compound, system, theory, remark, result
amorphous In-Ga mixed oxide with a molar In-to-Ga ratio of 1:5, "O atom (bonded to 3 In and 1 Ga; 3.10 Å from the defect) at interstitial H (charge +1; as a hydroxyl; nearest metals Ga at 2.3 Å, In at 2.4 Å, Ga at 2.5 Å, In at 2.7 Å and Ga at 2.8 Å)", HSE06 on r2SCAN geometries, such values missed their lab check; a learned potential made the glass, ¹⁷O quadrupole coupling constant (C_Q) -2.25 MHz
amorphous In-Ga-Zn oxide (In:Ga:Zn = 2:1:1), "O atom (neighbours Ga at 1.87 Å (which has 4 O), Ga at 1.88 Å (4 O), Zn at 2.06 Å (4 O), In at 2.35 Å (6 O); 3.94 Å from the defect) at an O vacancy holding one H (charge +1; as H on metal; the missing O was bonded to 1 In and 2 Ga; nearest metals Ga at 1.7 Å, Ga at 2.2 Å, In at 2.3 Å, In at 3.0 Å and Zn at 3.4 Å)", LAK on r2SCAN geometries, such values missed their lab check; a learned potential made the glass, ¹⁷O quadrupole coupling constant (C_Q) -2.57 MHz; asymmetry parameter η of the electric field gradient tensor 0.56
amorphous Ga-Zn mixed oxide with a molar Ga-to-Zn ratio of 1:5, "O atom (neighbours Ga at 1.95 Å (which has 3 O), Zn at 1.96 Å (4 O), Ga at 1.96 Å (5 O), Zn at 2.07 Å (4 O); 3.03 Å from the defect) at an O vacancy with one H 2.8 Å away (charge -1; as H on metal; the missing O was bonded to 1 Ga and 2 Zn; the metals nearest to the vacant site are Zn at 1.5 Å, Ga at 1.6 Å, Zn at 1.9 Å, Zn at 3.2 Å and Zn at 3.5 Å)", r2SCAN, "such values missed their lab check; a learned potential made the glass; metals trap two of the electrons, and in HSE06 such forms are almost never as stable as charge +1", ¹⁷O quadrupole coupling constant (C_Q) -3.44 MHz; asymmetry parameter η of the electric field gradient tensor 0.83
amorphous In-Ga-Zn oxide (In:Ga:Zn = 3:2:1), "O atom (bonded to 1 In, 1 Ga and 1 Zn; 3.40 Å from the defect) at interstitial H (charge +1; as a hydroxyl; nearest metals In at 2.3 Å, In at 2.5 Å, In at 2.6 Å, Zn at 2.7 Å and In at 2.8 Å)", r2SCAN, such values missed their lab check; a learned potential made the glass, ¹⁷O quadrupole coupling constant (C_Q) 5.10 MHz; asymmetry parameter η of the electric field gradient tensor 0.75